Formula & Space group & Functional & Remark & Highest Γ-point phonon frequency [1/cm] \\
\hline
LaIr$_{2}$B$_{2}$N & I4/mmm & HSE06 hybrid DFT & without LO-TO splitting & 1097 \\